Within DFT-r2SCAN, TiIr in Pm-3m (at 8 GPa) (remark: doubtful: two programs disagree under PBEsol) is found to have a 589 nm refractive index of 3.517 and a k (193 nm) of 2.740.
Within DFT-r2SCAN, CuAuAgIn in Pmm2, no. 25 (remark: doubtful) is found to have a 589 nm refractive index of 0.937.
Within DFT-PBEsol, ZrIrCuAl in P-43m, no. 215 (remark: doubtful: two programs disagree under PBEsol) is found to have a 589 nm refractive index of 3.412.
Within DFT-r2SCAN, MoIr in Pmma (on the lattice of NbIr) (remark: doubtful: two programs disagree under PBEsol) is found to have a 589 nm refractive index of 4.622, a k (589 nm) of 4.541 and a k (193 nm) of 2.547.
CoFeBi2O8 in Cmmm, no. 65 (pressurized to 3 GPa) was studied in DFT-PBEsol (remark: doubtful), where its 589 nm refractive index equals 2.786, its 193 nm refractive index equals 1.466 and its k (193 nm) equals 1.251.
Mg2MoSe5 in Cmcm, no. 63 (pressurized to 15 GPa) was studied in DFT-PBEsol (remark: doubtful), where its 589 nm refractive index equals 2.628.